[ωB97X-D3(BJ)] gaseous Ru(acac)2(CO)2, name: bis(acetylacetonato)dicarbonylruthenium: smallest angle subtended at ruthenium by two bonded oxygen atoms = 84 degrees, widest O–Ru–O angle = 175 degrees